Simulation summary

crystal, system, functional, remark, "migration barrier for the domain-wall step through the defect, easier direction [eV]", barrier to the wall stepping through the defect in the less favourable direction [eV], "domain-wall motion barrier without the defect, for the same wall area [eV]"
a vacancy of O at the 180° domain wall on (010) in polar orthorhombic (Pca21) Hf0.5Zr0.5O2, "with the tetragonal pattern kept and the polar layers in register, cations ordered in planes that alternate along c, charge 0, defect at (0.25, 0.75, 0.25) of the non-polar parent's cell, 3-fold O site, one defect per 53 Å² of wall, wall moving with oxygen staying in its cation tetrahedron", LDA on r²SCAN+rVV10 geometries, "not checked against measurements; may be far too low, as this method favours a form midway through the step", 0.031, 0.037, 0.080